DFT results

1. NiSi (Pnma), interstitial F, most stable site, F next to 1 Si and 2 Ni, host Si displaced off the lattice sites: r2SCAN energy quantum of the softest of the three localised fluorine vibrations with the host held fixed 23 meV, energy quantum of the second-highest of the three localised fluorine vibrations with the host held fixed 34 meV, energy of the highest of the three local vibrational modes of F in a frozen host lattice 77 meV